Simulation summary

Calculations on a mercury-on-gold substitution (next to 4 In and 4 Sb) in trigonal Au$_{3}$BiIn$_{3}$Sb$_{2}$ in P3m1 (1 out of 12) with optB88-vdW (remark: doubtful: it includes the strain energy of another functional's geometry) yield a substitution energy of 0.72 eV.
Calculations on a germanium-on-indium substitution (site 6 of 7) in tetragonal In$_{11}$Ti$_{5}$ in P4mm (1 out of 22) with r²SCAN yield a substitution energy of 0.09 eV.
With N12, we obtain for a silicon-on-germanium substitution in tetragonal GeNi$_{5}$Sn in P4/mmm (1 out of 4) a substitution energy of -0.72 eV.
Calculations on In substituting for Ge in CaB2GeO6 in R-3 (1 in 4) with GGA-PBEsol yield a substitution energy of 2.64 eV.
With GGA-PBEsol, we obtain for a cadmium-on-antimony substitution in tetragonal Rh$_{4}$SbZn$_{3}$ in I4/mmm (1 out of 4) a substitution energy of 1.00 eV.
With OFR2, we obtain for a tin-on-indium substitution (site 4 of 6) in orthorhombic As$_{6}$GaIn$_{6}$P in Imm2 (1 out of 12) (remark: doubtful: it includes the strain energy of another functional's geometry) a substitution energy of 1.10 eV.
With GGA-PBEsol, we obtain for a nickel-on-palladium substitution in orthorhombic PdPtSi in Pnma (1 out of 8) a substitution energy of 0.72 eV.
With r²SCAN, we obtain for a tungsten-on-tantalum substitution in A15 AuTa$_{3}$ (1 out of 24) a substitution energy of 0.53 eV.